r²SCAN run on tetragonal Cu3Ag2 in P4/m, no. 83 finished: volume = 13.8 Å³/atom
r²SCAN run on Cr4ZnGaC2 in P-6m2, neutral Ga vacancy, Ga-rich finished: formation energy = 2.08 eV
r²SCAN run on orthorhombic YMnO3 in Pnma, no. 62 finished: density = 5.65 g/cm³, energy above competing phases = -24 meV/atom, cohesive energy = 6.20 eV/atom; vs experiment: YMnO3 (hexagonal, P63cm): density = 5.14 g/cm³ (single crystal)
r²SCAN run on cubic Co2VGa in Fm-3m, no. 225, (1 1 0) slab finished: work function = 4.75 eV